DFT results

At the hybrid DFT (HSE06) level, Y on Al's site next to Zn on Al's site in α-Al2O3 (space group R-3c) (charge 0, spin 1/2, about C1 symmetry, nucleus: O with 3 Al at 1.87 to 1.98 Å, with the most spin) shows a Fermi contact hyperfine coupling a_iso of ¹⁷O of -50.8 MHz, an anisotropic ¹⁷O hyperfine coupling constant b (A∥ = a + 2b) of -109 MHz, a ¹⁷O quadrupole coupling constant of -11.1 MHz, a quadrupolar asymmetry parameter ηQ of 0.24, a net unpaired spin inside the atomic Voronoi polyhedron of 0.674 electrons and an integrated s spin density inside the atomic PAW sphere of 0.011 electrons.
According to hybrid DFT (HSE06), the Sc-vacancy pair (ScHf–VO) in ferroelectric orthorhombic HfO2 (charge +2, spin 1/2, on the O site with 3 Hf at a mean 2.10 Å, about C1 symmetry, nucleus: O with 2 Hf at 2.15 to 2.24 Å and 1 Sc at 2.26 Å, with the most spin) (remark: the electron may be partly the host's own) has a Fermi contact hyperfine coupling a_iso of ¹⁷O of -48.6 MHz, an anisotropic ¹⁷O hyperfine coupling constant b (A∥ = a + 2b) of -121 MHz, a ¹⁷O quadrupole coupling constant of -13.5 MHz, a quadrupolar asymmetry parameter ηQ of 0.08, a net unpaired spin inside the atomic Voronoi polyhedron of 0.803 electrons and an integrated s spin density inside the atomic PAW sphere of 0.012 electrons.
At the r2SCAN on HSE06 geometries level, a Sc-on-Zr substitution (ScZr) in baddeleyite (ZrO2) (charge 0, spin 1/2, about C1 symmetry, nucleus: O with 2 Zr at 2.17 to 2.26 Å and 1 Sc at 2.20 Å, with the most spin) (remark: a lower, rearranged state exists; in a test radical the isotropic part was over 25% off the all-electron value) shows a Fermi contact hyperfine coupling a_iso of ¹⁷O of -83.3 MHz and an anisotropic ¹⁷O hyperfine coupling constant b (A∥ = a + 2b) of -108 MHz.